Computed values

Zn2SSe [P3m1, #156]
functional: MACE-MPA-0 (machine-learned potential)
formation energy: -0.76 eV/atom

ScIn2AlN4 [P-42m, #111]
functional: PBE
static dielectric constant: 12.0